With DFT-HSE06, we obtain for cooperite (PtS) a theoretical least direct gap of 1.82 eV, a density of 10.12 g/cm³ and an energy above competing phases of -197 meV/atom. In the lab, it shows an optical gap of 0.8 eV (298 K) and a density of 10.04 g/cm³ (cooperite, tetragonal). With r2SCAN+rVV10, we obtain for trigonal CaCuZnP2 [P3m1, No. 156] a least plasma energy over polarisations of 2.59 eV, a share of sunlight that a flat surface absorbs of 60 %, a plasmonic quality −ε1/ε2 at 633 nm of 0.00 and a reflectance at 633 nm of 8 %. With DFT-r2SCAN, we obtain for hexagonal ScHfBTe [P63mc, No. 186] a density of 7.77 g/cm³, an energy above competing phases of 231 meV/atom, a cohesive energy of 5.55 eV/atom and a states at Fermi level of 0.23 per eV per atom. Calculations on tetragonal Rb2(N3)Br [P4/mbm, No. 127] with r2SCAN+rVV10 yield a density of 3.50 g/cm³, an energy above competing phases of -7 meV/atom and a cohesive energy of 3.75 eV/atom.